Simulation summary

Compound	Symmetry	Method	Result
BiSbS3	C2/m	r2SCAN+rVV10	exfoliation energy 20.4 meV/Å²; exfoliation energy 62 meV/atom; exfoliation energy without relaxing the layer 35.9 meV/Å²; layer ionisation energy 6.06 eV
CeS$_2$Br$_2$	#12	r2SCAN+rVV10	exfoliation energy 11.8 meV/Å²; exfoliation energy 54 meV/atom; exfoliation energy from a better stacking 12.3 meV/Å²; layer ionisation energy 6.49 eV
RhGeS3	P21/m	r2SCAN+rVV10	exfoliation energy 21.3 meV/Å²; exfoliation energy 45 meV/atom; exfoliation energy from a better stacking 23.9 meV/Å²; layer states at Fermi level 0.32 per eV per atom; layer work function 5.71 eV
C$_{14}$H$_{16}$N$_2$O$_6$Zn	#14	r2SCAN+rVV10	exfoliation energy 21.9 meV/Å²; exfoliation energy 35 meV/atom; exfoliation energy without relaxing the layer 30.3 meV/Å²; layer ionisation energy 5.42 eV; layer electron affinity 1.81 eV
Au(O$_2$)F	#20	r2SCAN+rVV10	exfoliation energy 20.7 meV/Å²; exfoliation energy 73 meV/atom; layer ionisation energy 7.13 eV
Co$_2$MnTe$_3$	#11	r2SCAN+rVV10	exfoliation energy 21.5 meV/Å²; exfoliation energy 74 meV/atom; layer states at Fermi level 0.40 per eV per atom; layer work function 4.72 eV; layer net moment 0.58 μB per formula unit
GeSb	#166	r2SCAN+rVV10	exfoliation energy 19.0 meV/Å²; exfoliation energy 68 meV/atom; layer ionisation energy 5.10 eV
Ba$_4$RhPd	#15	r2SCAN+rVV10	exfoliation energy 34.6 meV/Å²; exfoliation energy 164 meV/atom; layer states at Fermi level 0.81 per eV per atom; layer work function 2.44 eV; layer thickness between outermost nuclei 6.74 Å